HSE run on Pca2₁ HfO₂ with Sc on 9.38% and V on 9.38% of the cation sites, stress-free, one quasi-random Hf26Sc3V3O64 cell, single domain, axis 1 the long one and 3 along the polarization as counted from fluorite (remark: not checked against measurements) finished: piezoelectric constant e31 = -1.40 C/m², piezoelectric constant e32 = -0.84 C/m², piezoelectric constant e15 = -0.51 C/m², piezoelectric constant e24 = 0.26 C/m²
r²SCAN+rVV10 run on Pca2_1 ZrO₂:Mg with 3.12% Mg on the cation sublattice and 1.56% compensating plus 3.12% uncompensated V_O on the O sublattice, stress-free, one quasi-random Zr31MgO61 cell, single domain, axis 1 the long one and 3 along the polarization as counted from fluorite (remark: not checked against measurements) finished: piezoelectric constant e31 = -0.77 C/m², piezoelectric constant e32 = -1.41 C/m², piezoelectric constant e15 = 0.00 C/m², piezoelectric constant e24 = 0.97 C/m²